DFT results

protonolysis reaction Ga(C₂H₅)₂F(g) + HF(g) → Ga(C₂H₅)F₂(g) + C₂H₆(g) by ωB97M-V//ωB97X-D3(BJ) => Eckart tunneling coefficient of the highest-lying transition state at 100 °C 1.9, Eckart tunneling coefficient of the highest-lying transition state at 200 °C 1.5, Eckart tunneling coefficient of the highest-lying transition state at 300 °C 1.3, Eckart tunneling coefficient of the highest-lying transition state at 400 °C 1.2
an extra Rh atom in phosphosilicate glass with one P to eight Si, charge 0, mean over cells' lowest sites by DD-PBE0 on r2SCAN geometries (remark: not checked against measurements; the glass is a bond-switching model) => formation energy with μ_Rh set to the energy of an isolated Rh atom -1.16 eV
polar orthorhombic hafnia (Pca2₁, No. 29), pair made of a fluorine dopant on an oxygen site and a nitrogen dopant on an oxygen site (F_O–N_O), charge -1, spin 1/2, on the O site with 3 Hf at a mean 2.10 Å and the O site with 4 Hf at a mean 2.18 Å, about C1 symmetry, nucleus: Hf with 7 O at 2.06 to 2.25 Å, 3.15 Å from the atom with the most spin by DD-PBE0 on HSE06 geometries (remark: hardly checked against measurements for such a metal; this charge is never the stable one; the electron may be partly the host's own; the orbital term is left out, and may be large; the isotropic part lacks core polarization) => A_iso(¹⁷⁷Hf) -3.95 MHz, ¹⁷⁷Hf anisotropic hyperfine parameter b (A∥ = a + 2b) 8.64 MHz
reaction Ir(cod)(Cp)* → Ir(cod)* + (Cp)* on Ir(211) precovered with 7.7 O per nm², 1.82 nm² cell, cod: 1,5-cyclooctadiene by r2SCAN+rVV10//rev-vdW-DF2 (remark: the same calculation in rev-vdW-DF2 missed its lab check on clean surfaces' barriers; any barrier to entering the layer is left out; DFT didn't follow the whole path) => transition-state energy relative to the gas-phase reactant -1.42 eV
cubic tungsten mononitride (Pm3̄m, No. 221), one C atom captured by the N monovacancy, C next to 4 W, including the vacancy's formation, C taken from CH4 with release of H2, removed N referred to the pure element by r2SCAN (remark: not checked against measurements) => E_sol (no ZPE) 3.49 eV, ZPE-corrected solution energy 2.95 eV
α-cristobalite SiO₂ (101) with a trimethylsiloxy grafting density of 2.4 nm⁻² and a surface OH density of 2.4 nm⁻², C atom (in C10H10Ni; bonded to H and 2 C, and to C of the surface) of reacted NiCp2 (turned into C11H13Ni (with CH3 from the slab, on Si)), coverage 0.61 per nm² by r2SCAN+rVV10 (remark: one of several forms of this termination; other products may be lower) => C–H bond length 1.10 Å, shortest C–C bond length 1.52 Å, d_max(C–C) 1.56 Å, C–C bond length to the surface 1.53 Å, vertical distance above the highest heavy atom of the adsorbate-free surface 1.3 Å
alpha-aluminum oxide (R3̄c, No. 167), lithium dopant on an aluminum site (Li_Al), charge -1, spin 1/2, about C1 symmetry, nucleus: Al with 6 O at 1.86 to 2.01 Å, 2.01 Å from the atom with the most spin by r2SCAN on HSE06 geometries (remark: the isotropic part lacks core polarization) => isotropic ²⁷Al HFCC -10.6 MHz, b(²⁷Al) = (A_∥ − A_iso)/2 0.66 MHz
rock-salt magnesium oxide, pair made of a nitrogen dopant on an oxygen site and a magnesium vacancy (N_O–V_Mg), charge -1, spin 1, about C2v symmetry, nucleus: O with 6 Mg at 2.08 to 2.14 Å, 2.93 Å from the atom with the most spin, mean of 2 alike by HSE06 => principal component of A(¹⁷O) with the smallest absolute value -0.12 MHz, ¹⁷O A-tensor eigenvalue of intermediate magnitude -0.14 MHz, ¹⁷O HFC principal value A_ii (greatest in magnitude) -12.5 MHz, core contribution to the ¹⁷O Fermi contact term 3.22 MHz
diamond (carbon), pair made of substitutional boron and a monovacancy (B_C–V_C), net spin 2 μB at charge -1 and 1 μB at charge -2 by r2SCAN (remark: the pair isn't bound at some charges) => mass-weighted lattice relaxation ΔQ between the -1 and -2 charge states 0.57 amu^½ Å, largest single-atom relaxation between charge states -1 and -2 0.11 Å
amorphous In-Ga-Zn oxide (In:Ga:Zn = 1:3:2), O atom (bonded to 1 Ga and 2 Zn; 1.68 Å from the defect) at an O vacancy holding two H (charge +2; as one H on metal and a hydroxyl; the missing O was bonded to 2 Ga and 2 Zn; nearest metals Zn at 1.5 Å, Ga at 1.9 Å, Zn at 2.2 Å, Ga at 2.3 Å and Ga at 3.3 Å) by LAK on r2SCAN geometries (remark: such values missed their lab check; a learned potential made the glass; the sign means little, as η is near 1) => ¹⁷O quadrupolar coupling constant C_Q 3.49 MHz
InGaZnO4 (P2/m), N on O's site next to a vacancy of In, Ga and Zn ordered in rows, charge +1, spin 1/2, on the In site with 6 O at a mean 2.19 Å and the O site with 1 Ga and 3 In at a mean 2.15 Å, about C1 symmetry, nucleus: N with 2 O at 1.37 to 1.38 Å, part of the defect and with the most spin by r2SCAN on HSE06 geometries (remark: in a test radical the isotropic part was over 25% off the all-electron value) => ¹⁴N isotropic hyperfine coupling constant 64.2 MHz, nitrogen-14 anisotropic hyperfine parameter (A∥ − a)/2 43.7 MHz
NiSi2 (Fm-3m), dissolved Co, rich limits set by the pure elements or spontaneous vacancies, ignoring other compounds by RPBE on r2SCAN geometries (remark: the same calculation in r2SCAN missed its lab check; this route is in doubt) => equilibrium activation energy for diffusion by the Ni vacancy mechanism, relative to its most stable site (Ni-rich limit) 5.67 eV, equilibrium E_a for Si-vacancy-assisted diffusion from the ground-state site, Ni-rich 1.66 eV, equilibrium E_a for Ni-vacancy-assisted diffusion from the ground-state site, Si-rich 4.73 eV, equilibrium activation energy for diffusion by the Si vacancy mechanism, relative to its most stable site (Si-rich limit) 3.54 eV
interfacial In dangling bond backed by two P and one O, with F added, in Al₂O₃ on In-terminated InP(001), 0.3 Å into the InP from interface 2, the lower cation-terminated (001) face of InP against Al2O3 by r2SCAN (remark: one site in one model; the defect moves or rebonds away from this site; the site was built around H, so may be tight; a lower structure may be missing; the passivant also bonds to other atoms; not checked against measurements) => binding energy of F relative to an interstitial F 9.1 Å into the InP, E_F at the VBM of InP (positive = bound) 1.45 eV, ΔE_b (positive if bound) with respect to F_i 9.1 Å deep in the InP, E_F at midgap(InP) 1.45 eV, binding energy (positive if bound) relative to interstitial F 9.1 Å into the InP, Fermi level at the CBM of InP 1.45 eV
cubic rhodium metal (Fm3̄m, No. 225), C adatom on the (111) surface, unreconstructed, with the B step (close-packed, with a triangular microfacet), on the vicinal (332) surface with terraces 12.3 Å wide, one C per 8.0 Å of step, with C at the step, bonded to 1 Rh of the step's edge, 1 Rh of the terrace and 2 Rh of the step's foot by r2SCAN+rVV10 on rescaled PBEsol geometries (remark: not checked against measurements; run without spin, though the metal is nearly magnetic) => E − E(most stable terrace site) -0.30 eV
amorphous phase of In-Ga-Zn-O with 1:3:6 cation stoichiometry, O atom (bonded to 1 In, 2 Ga and 1 Zn at 1.84 to 2.19 Å), defect-free, quenched sample 6 by HSE06 on r2SCAN geometries (remark: such values missed their lab check; a learned potential made the glass) => ¹⁷O quadrupolar coupling constant C_Q 2.89 MHz
Ru(0001) with no preadsorbed species, band of the N-C stretch of CH3 bonded to N (mixed with the N-C stretch of CH2 bonded to N and Ru; one mode per cell) at the reacting site after the step NMe2* → MeN=CH2* + H* (earlier: NMe2 is adsorbed alone), 1.0 nm² cell by rev-vdW-DF2 (remark: such values missed their lab check in r2SCAN+rVV10; the product may have lower forms) => ω_harm 1083 cm-1